Simulation summary

monoclinic HfO2 (P21/c), F atom occupying an O lattice site adjacent to a F atom occupying an O lattice site, lowest-energy configuration for each charge state
functional: DD-r2SCAN
remark: not checked against measurements
lowest principal value of the elastic dipole (positive if it expands the crystal) (charge 0): -9.5 eV
middle principal value of the elastic dipole (positive if it expands the crystal) (charge 0): 0.5 eV
highest principal value of the elastic dipole (positive if it expands the crystal) (charge 0): 2.2 eV

monoclinic ZrO2 (P21/c), C on O's site next to a vacancy of O, in its lowest form at each charge
functional: DD-r2SCAN
remark: the supercell may bias an open shell's anisotropy; not checked against measurements
lowest principal value of the elastic dipole (positive if it expands the crystal) (charge -1, Fermi level at the valence band top): 4.1 eV
middle principal value of the elastic dipole (positive if it expands the crystal) (charge -1, Fermi level at the valence band top): 5.7 eV
highest principal value of the elastic dipole (positive if it expands the crystal) (charge -1, Fermi level at the valence band top): 10.6 eV

4H-SiC, Cd atom occupying a Si lattice site, lowest-energy configuration for each charge state
functional: DFT (r2SCAN)
remark: not checked against measurements
lowest principal value of the elastic dipole (positive if it expands the crystal) (charge -1, Fermi level at the valence band top): 9.1 eV
middle principal value of the elastic dipole (positive if it expands the crystal) (charge -1, Fermi level at the valence band top): 15.9 eV
highest principal value of the elastic dipole (positive if it expands the crystal) (charge -1, Fermi level at the valence band top): 20.7 eV

β-Ga2O3, Li atom occupying a Ga lattice site adjacent to a N atom occupying an O lattice site, lowest-energy configuration for each charge state
functional: hybrid DFT (HSE06)
remark: the supercell may bias an open shell's anisotropy; not checked against measurements
lowest principal value of the elastic dipole (positive if it expands the crystal) (charge +1, Fermi level at the valence band top): 4.6 eV
middle principal value of the elastic dipole (positive if it expands the crystal) (charge +1, Fermi level at the valence band top): 7.8 eV
highest principal value of the elastic dipole (positive if it expands the crystal) (charge +1, Fermi level at the valence band top): 9.2 eV

alpha-quartz SiO2 (P3221), interstitial N, in its lowest form at each charge
functional: hybrid DFT (HSE06)
remark: not checked against measurements
lowest principal value of the elastic dipole (positive if it expands the crystal) (charge -1, Fermi level at the valence band top): -11.7 eV
middle principal value of the elastic dipole (positive if it expands the crystal) (charge -1, Fermi level at the valence band top): 2.4 eV
highest principal value of the elastic dipole (positive if it expands the crystal) (charge -1, Fermi level at the valence band top): 3.1 eV

c-In2O3, Al atom occupying an In lattice site, lowest-energy configuration for each charge state
functional: hybrid DFT (HSE06)
remark: the supercell may bias an open shell's anisotropy; not checked against measurements
lowest principal value of the elastic dipole (positive if it expands the crystal) (charge +1, Fermi level at the valence band top): -13.4 eV
middle principal value of the elastic dipole (positive if it expands the crystal) (charge +1, Fermi level at the valence band top): -9.3 eV
highest principal value of the elastic dipole (positive if it expands the crystal) (charge +1, Fermi level at the valence band top): -9.3 eV

MgO, Au atom occupying a Mg lattice site, lowest-energy configuration for each charge state
functional: DD-r2SCAN
remark: the supercell may bias an open shell's anisotropy; not checked against measurements
lowest principal value of the elastic dipole (positive if it expands the crystal) (charge 0): 7.7 eV
middle principal value of the elastic dipole (positive if it expands the crystal) (charge 0): 7.7 eV
highest principal value of the elastic dipole (positive if it expands the crystal) (charge 0): 18.6 eV

HfZrO4 (Pc), Al on Zr's site next to N on O's site, an ordered alloy, in its lowest form at each charge
functional: DD-r2SCAN
remark: the supercell may bias an open shell's anisotropy; not checked against measurements
lowest principal value of the elastic dipole (positive if it expands the crystal) (charge +3, Fermi level at the valence band top): -2.7 eV
middle principal value of the elastic dipole (positive if it expands the crystal) (charge +3, Fermi level at the valence band top): 0.6 eV
highest principal value of the elastic dipole (positive if it expands the crystal) (charge +3, Fermi level at the valence band top): 7.0 eV